Calculated properties

Crystal, Space group, Case, Method, Remark, Result
Hf₃Sn₂S₅Se₅, P3m1, "In on the Sn site (InSn) (site 2 of 2), 1 in 6", r²SCAN, "doubtful: the moment doesn't fit the electron count, so bands are partly filled on this k-mesh", total magnetization of the cell 0.750 Bohr magnetons; largest local spin magnetic moment μ_spin 0.201 Bohr magnetons
Cs₂LiBi, Cmcm, "neutral Bi vacancy (VBi), 32-atom cell, from the pure elements", HSE06, doubtful: it includes the strain energy of another functional's geometry, ΔE_f 2.99 eV
MgLa₄Ag₂Cu, C2/m, -, r²SCAN, -, density of states N(E) averaged over approximately E_F ± 0.4 eV 0.974 states/eV per atom
Mg₂Al₂Se₅, P3̄m1, -, HSE06+D3, -, calculated bandgap energy 2.19 eV
Fe3CoPdNi, Pm, -, EAM (force field), -, atomic volume 12.1 A^3/atom
Hf₃Pt₂NiAl₃, P6̄2m, "(101̄0) slab, 6.1 Å film", PBEsol+DMFT, -, largest local d moment surviving at long times in the paramagnet 0.034 Bohr magnetons; largest equal-time local magnetic moment of any d shell 0.994 Bohr magnetons; m*/m_band 1.014
Ni3Al, Pmmn, -, HSE06, -, density of states N(E) averaged over approximately E_F ± 0.2 eV 0.524 states/eV per atom
BaCaSi, Pnma, "(010) slab, 7.5 Å film", r2SCAN+D3(BJ)-ATM, -, IP 2.86 eV
ordered In₀.₇₅Al₀.₂₅As₀.₂₅Sb₀.₇₅, Amm2, "Si on the Al site (SiAl), 1 in 4", PET-OMat-S (machine-learned potential), -, substitution energy 0.90 eV
LaYAgZn, F4̄3m, -, PBEsol, -, density of states N(E) averaged over approximately E_F ± 0.4 eV 1.028 states/eV per atom
ordered Cd₀.₇₅Hg₀.₂₅S₀.₇₅Te₀.₂₅, Pmm2, "Cl on the S site (ClS) (site 2 of 3), 16.7% Cl", r²SCAN, -, unit-cell edge length a 4.375 angstrom; unit-cell edge length b 4.362 angstrom; c lattice constant 12.15 angstrom; average bond length at the dopant site (4 nearest neighbors) 2.863 angstrom; change in average atomic volume 4.461 %
Sr₂Ag₂In, P4/mbm, "(100) slab, 8.1 Å film", LDA, -, calculated bandgap energy 0.00 eV
Ba2InTe4, P21/m, "(001) surface, 9.3 Å film", r²SCAN, doubtful, work function Φ 3.22 eV
ordered Hf₀.₅Zr₀.₅TaSe₄, -, "neutral Se vacancy (VSe) (next to 2 Hf and 1 Ta) in a sheet, 36-atom cell", HSE12s, -, density of states N(E) averaged over approximately E_F ± 0.4 eV 0.234 states/eV per atom
ZnPbSe2, P4/mmm, -, HISS, -, calculated bandgap energy 0.00 eV
Bi2O2BrI, -, "neutral I-on-Br antisite in a sheet, 24-atom cell", HSEsol, doubtful, IP 7.01 eV
VCuGa₂, P4/mmm, -, r²SCAN, -, density of states N(E) averaged over approximately E_F ± 0.4 eV 0.332 states/eV per atom
LaPt₂Ge, Pnma, -, vdW-DF3-opt2, -, calculated bandgap energy 0.00 eV
VHf₂S₆, P3̄1m, -, HSE06, -, largest local spin magnetic moment μ_spin 1.072 Bohr magnetons
Ba₃SnO, Imma, "neutral O vacancy (VO), 30-atom cell", r2SCAN+rVV10, "doubtful: the moment doesn't fit the electron count, so bands are partly filled on this k-mesh", calculated energy separation between the highest filled and lowest empty states 0.000 eV
YAl₃O₆, C2/c, "(001) slab, 10.2 Å film", HSE06, -, calculated bandgap energy 5.30 eV
Ti3InAl2, P4/mmm, "(110) surface, 6.1 Å film", PET-OMat-S (machine-learned potential), -, surface formation energy 1.44 J/m^2
SiO₂, C2/c, "vanadium on the Si site (site 1 of 2), 4.17% V", PBEsol, -, total magnetization of the cell 1 Bohr magnetons; largest local spin magnetic moment μ_spin 0.748 Bohr magnetons
KGdPdO₃, C2/m, "(100) slab, 6.3 Å film", HSE06, -, largest local spin magnetic moment μ_spin 6.931 Bohr magnetons